DFT results

When ordered Cs$_{0.5}$K$_{0.5}$Se (Pmc2$_{1}$, #26) is calculated with HSE06, the computed band gap E$_{g}$ is 2.2 eV.

We ran r²SCAN on a neutral N vacancy in Be49C17N10 (Cm) and found that its total magnetic moment change ΔM upon vacancy formation is 0.00 Bohr magnetons.

We ran r²SCAN on Ti$_{2}$HfPdS$_{6}$ (Cm, #8) and found that its ρ$_{calc}$ is 4.80 g/cm3, its energy relative to competing phases is 46 meV/atom and its crystal binding energy relative to isolated atoms is 5.17 eV/atom.

When Cd$_{3}$Y$_{4}$F$_{18}$ (I-43m, #217) is calculated with r²SCAN, the ΔE$_{f}$ is -3.7 eV/atom.

We ran PBEsol on Ir$_{2}$VTi$_{3}$O (Fd-3m, #227) and found that its shear modulus is 99 GPa and its E-modulus is 262 GPa.

We ran r²SCAN on AlCuNi$_{2}$ (P-3m1, #164) (remark: the magnetic order is undecided) and found that its net magnetic moment μ is 0.1 Bohr magnetons per atom.

Experiment gives Ba3N2 (phase not stated) a formation enthalpy of -90 kcal/mol, or -0.781 eV/atom (298 K). We ran r²SCAN on Ba$_{3}$N$_{2}$ (tribarium dinitride) (Ia-3, #206) (nonmagnetic calculation) and found that its ΔE$_{f}$ is -0.5 eV/atom.

We ran r²SCAN on In$_{4}$Pt$_{3}$Cs (P4/mmm, #123) and found that its computed band gap E$_{g}$ is 0.0 eV.

When CaBi$_{2}$Ta$_{2}$O$_{9}$ (calcium bismuth tantalate) (Cmc2$_{1}$, #36) is calculated with r²SCAN, the ρ$_{calc}$ is 8.55 g/cm3, the energy relative to competing phases is -25 meV/atom and the crystal binding energy relative to isolated atoms is 6.04 eV/atom.

We ran r²SCAN+U+rVV10 on Cu$_{3}$(BO$_{3}$)$_{2}$ (tricopper diborate) (P-1, #2) and found that its average volume per atom is 10 Å3/atom.

We ran r²SCAN on the CdNa$_{3}$SbO$_{5}$(-1 3 1) surface (P-1, #2) and found that its γ$_{surf}$ is 0.7 J m-2.

When the (1 0 1) facet of HoOF (holmium oxide fluoride) (Pnma, #62) is calculated with r²SCAN, the γ$_{surf}$ is 1.0 J m-2.

We ran r²SCAN+rVV10 on Ir$_{8}$Cu$_{4}$Te$_{15}$ (P3m1, #156) and found that its shear modulus is 29 GPa and its E-modulus is 76 GPa.

When the (100) surface of MnAs (Fm-3m) is calculated with r²SCAN, the γ$_{surf}$ is 0.6 J m-2.

We ran r²SCAN+rVV10 on HfTe$_{8}$ (R-3, #148) and found that its energy cost of exfoliation per unit area (ΔE$_{exf}$) is 19.0 meV/Å² and its exfoliation energy without dispersion correction is 5 meV/Å².

We ran r²SCAN on the Ti$_{3}$Al$_{3}$La$_{5}$O$_{18}$(1 1 -1) surface (C2/m, #12) and found that its γ$_{surf}$ is 1.4 J m-2.